Calculated properties

gas-phase dissociative electron attachment e⁻ + TaO(OH)(OtBu)2 → TaO(OtBu)2 + OH⁻
functional: ωB97M-V//ωB97X-D3(BJ)
remark: not checked against measurements
minimum energy thermochemically required for the reaction at 0 K: 3.80 eV

splitting of surface-bound HI into hydrogen and iodine adatoms on the (111) face of rhodium precovered with 7.0 chlorine atoms per square nanometer, 1.01 nm² cell
functional: rev-vdW-DF2
remark: this method missed its lab check on clean surfaces' barriers; any barrier to entering the layer is left out
ETS − E(gas-phase reactant): -0.17 eV

BN (space group F-43m), interstitial Li, charge +1
functional: r2SCAN + T-matrix
remark: not checked against measurements; the defect's scattering is probably a little low; a charged defect's resonance can depend on the cell's size
lowest resonant phonon-scattering frequency, sharp or broad, from the scattering phase shifts: 23 THz

interstitial Mo in amorphous SrTiO3, charge +2, Fermi level at mid-gap, mean over cells' lowest sites
functional: r2SCAN
remark: not checked against measurements; a learned potential made the glass; charge or spin leaves the guest in some cells
dissolution energy relative to bulk Mo: 0.55 eV
insertion energy relative to an isolated Mo atom: -5.06 eV

interstitial Li in amorphous WSi2, relaxed from the largest voids, mean over sites
functional: r2SCAN
remark: a learned potential made the glass
Bader charge of Li at the transition state of the easiest hop: 0.83 e
Li Bader volume in the transition state for the lowest-barrier migration hop: 3.0 Å3
magnetic moment on Li at the transition state for the lowest-energy-barrier hop: 0 μ_B
d_min(Li–X), X = any atom, at the lowest-energy-barrier saddle point: 2.34 Å

Al-doped cubic ZnS (F-43m) with 3.12% of the Zn sites substituted (8.0×10²⁰ cm⁻³), periodic array of neutral dopants, at the undoped r2SCAN lattice, no spin-orbit coupling
functional: LAK on r2SCAN geometries
remark: not checked against measurements
band velocity renormalization v/v_undoped at the Fermi surface (corrected for Brillouin-zone folding): 0.98
unfolded-band spectral weight at kF: 98 %
Al-derived fraction of the band at the Fermi level EF: 2.8 %
replaced-atom character of the undoped band at the Fermi surface: 1.4 %

Ta_Sn-doped Zn2SnO4 (P4122) at 25% site fraction, 3.1×10²¹ Ta/cm³, periodic array of neutral dopants, at the undoped r2SCAN lattice, no spin-orbit coupling
functional: HSE06 on r2SCAN geometries
remark: not checked against measurements
EF − EC (rigid-band approximation, undoped host at the same electron concentration): 1.938 eV
density of states at EF with the host bands unperturbed and EF shifted to give the same electron concentration: 3.4e+21 per eV per cm³

V2AlC (space group P63/mmc), K at the Al position
functional: RPBE on r2SCAN geometries
remark: not checked against measurements
defect formation energy of dissolved K, chemical potentials fixed by bulk K and bulk Al: 5.97 eV

Pt(111) (clean surface), ordered monolayer of the carboxylic acid C12H22O2 (R-COOH → RCOO* + ½ H2, R = undec-10-enyl), 5 molecules per nm², 1 per cell
functional: rev-vdW-DF2
remark: this kind of calculation missed its lab check
molecular layer thickness, taken as the vertical distance from the uncoated surface's top atom to the layer's top atom, H not counted: 14.8 Å

gas-phase ligand exchange Mo((CH3)3CN)2(N(CH3)2)2 + SiH(CH3)3 → MoH((CH3)3CN)2(N(CH3)2) + Si(CH3)3(N(CH3)2)
functional: transition-state theory with Eckart tunneling on PW6B95-D3(BJ)//ωB97X-D3(BJ)
remark: not checked against measurements
log10 of the bimolecular rate constant in cm³/(molecule·s) at 100 °C (high-pressure limit): -26.0
log10 of the bimolecular rate constant in cm³/(molecule·s) at 200 °C (high-pressure limit): -24.2
log10 of the bimolecular rate constant in cm³/(molecule·s) at 300 °C (high-pressure limit): -23.0
log10 of the bimolecular rate constant in cm³/(molecule·s) at 400 °C (high-pressure limit): -22.1

NH3-promoted Si–N hydrolysis of the silicon nitride model cluster Si(NH2)(OH)2-NHSiH3 in water, 3 further explicit waters, etchant at 1 mol/L, associative path
functional: PBE0-D3(BJ)/SMD//B3LYP-D4
remark: this method missed its lab check; ωB97M-V's Si-N barriers are far below those from measured etch rates
overall free-energy barrier ΔG‡ (25 °C, largest climb from the reactants or any earlier minimum): 49.7 kJ mol⁻¹
decadic logarithm of the Eyring–Polanyi rate per bond in s⁻¹ at 25 °C with etchant at 1 mol dm⁻³: 4.1

SiH3SiH2SiH2 adsorbate on the CoSi(100) slab with mixed Co–Si termination and a pre-existing adlayer of 3.4 CH2CHCH2 units per nm², 1.17 nm² cell
functional: r2SCAN+rVV10//rev-vdW-DF2
remark: the same calculation in rev-vdW-DF2 missed its lab check on clean surfaces; the layer rearranges into a higher form than its reference, and a lower one may exist; the slab's lower magnetic state isn't used
formation energy (reference species: SiH4(g), H2(g)): -1.64 eV

amorphous In-Ga-Zn oxide (In:Ga:Zn = 3:1:2), O atom (of a hydroxyl; neighbours Zn at 1.92 Å (which has 4 O), Zn at 2.03 Å (5 O), Zn at 2.15 Å (4 O); H at 0.973 Å; 0.97 Å from the defect) at interstitial H (charge +1; as a hydroxyl; nearest metals Zn at 2.4 Å, Zn at 2.5 Å, Zn at 2.7 Å, Zn at 2.8 Å and Ga at 3.1 Å), 1 eV broadening, energy scale calibrated to ZnO's measured peak
functional: LAK with a full core hole on r2SCAN geometries
remark: not checked against measurements; a learned potential made the glass
absolute height of the 1st of 2 peaks in the oxygen K-edge absorption spectrum: 1.73 Mb
maximum cross-section σ_max of O K-edge absorption peak 2 of 2: 0.60 Mb

silicon nitride wet-etch step in which aqueous HF with H3PO4 breaks the Si-N bond of the model cluster Si(OH)F2-NHSiH3, 3 further explicit waters, etchant at 1 mol/L, its parts already together, associative path
functional: PBE0-D3(BJ)/SMD//B3LYP-D4
remark: this method missed its lab check
Gibbs energy change ΔG for forming the prereaction complex from the separated reactants at 25 °C: 20.4 kJ mol⁻¹
first transition-state free energy referenced to the reactants at infinite separation (silicon–fluorine bond formation, 25 °C): 37.7 kJ mol⁻¹
G(first intermediate, adduct) − G(separated reactants) at 25 °C: 1.3 kJ mol⁻¹
ΔG of TS2 vs. separated reactants (H transfer, 25 °C): 7.5 kJ mol⁻¹
relative Gibbs energy of the adduct INT2 (25 °C, separated reactants as zero): -20.2 kJ mol⁻¹
free energy of the product complex with respect to the isolated reactants at 25 °C: -46.0 kJ mol⁻¹

ZrB2 (space group P6/mmm), K diffusion by exchange with a vacancy, on Zr's site, paired with a vacancy of Zr
functional: RPBE on r2SCAN geometries
remark: not checked against measurements; activation energies built on it missed their lab check
Em in the (001) plane: 4.90 eV
upper limit on the migration energy for diffusion in all three dimensions: 7.79 eV
energy of the highest solute–vacancy exchange transition state above the lowest-energy solute–vacancy pair: 1.67 eV

hydroxylated wurtzite ZnO(0001), with 5.6 bridging OH per nm², reaction O-ZnEt* + H2O2 → O-Zn(OEt)* + H2O (oxidant's insertion; following O-H* + ZnEt2 → O-ZnEt* + C2H6; the grafted Zn is bonded to one O and one OH of the surface), 1.08 nm² cell
functional: rev-vdW-DF2//r2SCAN+rVV10
remark: not checked against measurements; other bonds change too; the polar slab has an unscreened field
energy change on going from the separated reactants to the separated products: -3.58 eV
reaction energy to the adsorbed product state, referenced to the separated reactants, before desorption: -4.76 eV
E_des of the gaseous product: 1.18 eV

wurtzite-type AlN containing Hf at 6.25% of cation sites and charge-balancing cation vacancies at 2.08% of cation sites, (0001) film at 0% biaxial strain, one quasi-random Al44Hf3N48 cell, uniform polarization reversal through the layered hexagonal structure
functional: HSE06 on r2SCAN+rVV10 geometries
remark: not checked against measurements
ΔEsw (switching barrier): 351.0 meV per formula unit

OH-terminated amorphous InGaZnO4 (6.9 OH nm⁻²), band of the bend of OH bonded to Ga and In (the 4th highest in wavenumber of 4 such; one mode per cell) at the reacting site before the step O-H* + MoO2Cl2 → O-MoO2Cl* + HCl, 1.2 nm² cell
functional: rev-vdW-DF2
remark: not checked against measurements; one small patch, and a learned potential made the glass; less sure, as it couples to atoms that were held
infrared intensity I⊥ (per cell, field perpendicular to the surface plane): 20 km/mol

amorphous In3GaZn2O8 capped with amorphous Al2O3, Al atom (bonded to 4 O at 1.75 to 1.91 Å and 1 F at 1.87 Å; bonded to the added F; 2.2 Å into the amorphous Al2O3 from the interface) at an O vacancy with added F (charge +1; 1.8 Å into the amorphous Al2O3 from the interface) in a stack
functional: HSE06 ΔSCF
remark: atoms' shifts narrowly missed their lab check; one small model of the interface; includes a wider rearrangement of the stack; the frozen core made Al's shifts 12% off in test molecules
change in the same atom's Al 2p binding energy on introducing the defect: 0.80 eV

amorphous multicomponent oxide with In, Ga and Zn cations in a mole ratio of 3:2:1, In atom (bonded to 6 O; 3.58 Å from the defect) at an O vacancy (charge +2; the missing O was bonded to 1 In, 2 Ga and 1 Zn; nearest metals Zn at 2.4 Å, Ga at 2.5 Å, In at 2.8 Å, Ga at 2.9 Å and Ga at 3.5 Å)
functional: r2SCAN
remark: such values missed their lab check, which had only other elements; a learned potential made the glass
C_Q(¹¹⁵In): 202 MHz
quadrupolar asymmetry: 0.71

Co(Me-amd)2 adsorbed on Si-terminated CoSi2(111) precovered with 5.4 CH3 per nm², 1.49 nm² cell, Me-amd: N,N'-dimethylacetamidinate
functional: optB88-vdW//rev-vdW-DF2
remark: the same calculation in rev-vdW-DF2 missed its lab check on clean surfaces; the surface itself rearranges; an adsorbed state may be short-lived
Ead (negative = bound): -2.96 eV
adsorption energy relative to that on the clean surface (positive = destabilized): 1.13 eV

t-HfO2 (001) slab in vacuum (P42/nmc, 8 cation layers), indexed on a 3.6 × 3.6 × 5.2 Å cell, with 2 × (O replaced by 2 F) on each face per 25 Å² cell
functional: one-shot HSE06 on r2SCAN+rVV10 orbitals and geometries
remark: this method missed its lab check; it may have no barrier to the lower form; only metastable; the k-mesh can miss a band edge
ionisation energy from the bulk band edge (mean of both faces): 9.49 eV

a bilayer of H-MoSeTe (Se-Mo-Te from the bottom) on H-MoSeTe (Te-Mo-Se from the bottom) in AbA BaB stacking, sites lettered from the bottom, anions in capitals
functional: optB86b-vdW
remark: not checked against measurements
absolute VBM position (referenced to the vacuum above): -4.389 eV
conduction band edge with respect to the vacuum level above the slab: -3.707 eV

Be (space group P63/mmc), in shear on (0001) along [1-100], other stresses relaxed
functional: r2SCAN
separation of the neighboring beryllium atoms pulled apart most when sheared to 14% strain: 2.462 Å
separation of the neighboring beryllium atoms pulled apart most when sheared to 14.9% strain: 2.491 Å
separation of the neighboring beryllium atoms pulled apart most when sheared to 15.8% strain: 2.527 Å
separation of the neighboring beryllium atoms pulled apart most when sheared to 17.5% strain: 2.616 Å

Si(001)-(2×1):H at an in-plane strain of −1.5%, neutral N atom on Si's site, 2.29 nm² cell
functional: HSE06-D3(BJ)//r2SCAN+rVV10
remark: r2SCAN+rVV10 missed its lab check; includes a rearrangement of the surface
segregation energy from layer 9 to layer 3 (between dimer rows), negative if favorable: 0.29 eV
ΔE(9→3) under a dimer row, negative when favorable: -0.55 eV
segregation energy from the ninth to the fourth atomic layer (between the dimer rows), negative if favourable: 0.19 eV
segregation energy from the ninth to the fourth atomic layer (under a dimer row), negative if favourable: -0.22 eV
E_seg, 9th → 6th layer (negative if favorable): 0.01 eV

an adatom of Ti on free-standing monolayer WSe2 (2H) under 4% biaxial tension
functional: HSE06
remark: the same atoms are lower as another defect; such sites, shapes and spins missed their lab check
Ti height above the top atomic layer in charge state +1: 1.53 Å
Bader (QTAIM) charge of the Ti atom, q = +1: 1.13 e
μ_spin, net, at charge -1: 1 μ_B
nearest-neighbour Ti–Se distance in charge state -1: 2.39 Å
Ti height above the top atomic layer in charge state -1: 0.51 Å
Bader (QTAIM) charge of the Ti atom, q = -1: 1.29 e

GaN(0001):F (3 F per 4 top Ga), ligand transfer F* + Hacac → acac* + HF, which hands acac to a top Ga atom (originally bonded to 3 N and 3 F), 1.40 nm² cell
functional: rev-vdW-DF2//r2SCAN+rVV10
remark: r2SCAN+rVV10 missed its lab check on barriers; a higher saddle may lie on the way; other bonds change too; the barrier may be largely the molecule's release from another site; the polar slab has an unscreened field
activation energy from the adsorbed state: 0.43 eV
transition-state energy vs. reactants at infinite separation: -2.07 eV
ETS − E_products(ads): 0.42 eV

bare tetragonal W2N(001), of the β-Mo2N type, ordered monolayer of the amine C18H39N (R-NH2 → RNH2*, R = octadecyl), 5.46 molecules per nm², 1 per cell
functional: rev-vdW-DF2
remark: not checked against measurements; the uncoated surface has a lower, rebuilt form
grafting energy per molecule from the vapour onto the ungrafted surface (favourable when negative): -2.66 eV
SAM formation energy per area vs the unfunctionalized surface and gas-phase precursor (favorable when negative): -14.5 eV/nm²

gas-phase dissociative electron attachment e⁻ + GeCl3(SMe) → GeCl3⁻ + SMe
functional: CCSD(T)//ωB97X-D3(BJ)
remark: not checked against measurements
minimum energy thermochemically required for the reaction at 0 K: -0.71 eV

the intermediate in the aqueous cleavage of the Si-C bond of Si(OH)3-CF3 (a cluster model of a low-k film, as made or after a plasma) by OH⁻, 3 further explicit waters, etchant at 1 mol/L, associative path; at this point: adduct
functional: ωB97M-V/SMD//B3LYP-D4
Wiberg bond index of the Si–C bond to the leaving group: 0.58
charge of the central Si in Knizia's intrinsic atomic orbital scheme: 1.74 e
IAO partial charge of the leaving carbon atom: 0.55 e

BAs (F-43m) with 6.25% of the As atoms replaced by S (2.3×10²¹ cm⁻³), periodic array of neutral dopants, at the undoped r2SCAN lattice, no spin-orbit coupling
functional: TASK on r2SCAN geometries
remark: not checked against measurements
doping-induced valence band edge shift (aligned at the host cores): -0.185 eV
unfolded spectral weight of the valence band maximum: 97 %
percentage contribution of sulfur to the valence band maximum (VBM): 2.5 %
shift of the conduction band minimum on doping, referenced to the host atomic cores: -0.195 eV
fraction of spectral weight preserved at the conduction band edge: 96 %
S share of the CB edge: 7.9 %

amorphous oxide of In and Zn in the atomic ratio 1:3, O atom (bonded to 1 In and 3 Zn; 2.67 Å from the defect) at an O vacancy holding one H (charge -1; as H on metal; the missing O was bonded to 1 In and 3 Zn; nearest metals Zn at 1.9 Å, Zn at 2.0 Å, Zn at 2.1 Å, In at 2.2 Å and Zn at 3.1 Å)
functional: LAK on r2SCAN geometries
remark: such values missed their lab check; a learned potential made the glass; it may ionize in a larger cell; metals trap two of the electrons, and in HSE06 such forms are almost never as stable as charge +1
¹⁷O C_Q: 2.91 MHz